{"compound": "ScAg5", "space_group": "P4/mmm", "system": "Li substituting for Ag (next to 9 Ag and 1 Sc), 1 in 20", "method": "r²SCAN", "density of states within about 0.4 eV of the Fermi energy [states/eV per atom]": 0.415}
{"compound": "InN2Sc3", "space_group": "P63/mmc", "system": "C-on-N substitution, substitution level 1/12", "method": "HISS", "remark": "doubtful", "density of states within about 0.4 eV of the Fermi energy [states/eV per atom]": 0.258}
{"compound": "Y2Sc3In3N8", "space_group": "P-4m2", "system": "C substituting for N (next to 2 In, 2 Sc and 2 Y), 1 in 16", "method": "r²SCAN", "a [Å]": 4.698, "lattice constant c [Å]": 9.292, "mean distance between the dopant and its 6 nearest neighbours [Å]": 2.345, "lattice volume change on a per-atom basis [%]": 0.688}
{"compound": "Ruddlesden–Popper Sr3V2O7", "space_group": "I4/mmm", "system": "As substituting for O (site 2 of 3), 1 in 28", "method": "r²SCAN", "avg. dopant–NN distance [Å]": 2.295}